Computed values

MACE-MPA-0 (machine-learned potential) predicts that Ga on the Co site in CoNi2Al3 intermetallic in P-3m1, #164 (1 in 6) has a substitution energy E_sub of 1.61 eV.